DFT results

| formula | symmetry | functional | remark | energy of mixing from Nb2Co3Al and Nb2Ni3Al in the P63/mmc structure [meV/atom] |
|---|---|---|---|---|
| Nb4Co3Ni3Al2 | Pm | hybrid DFT (HSE06) | doubtful: the cell and its end members may not have kept one structure | -15.39 |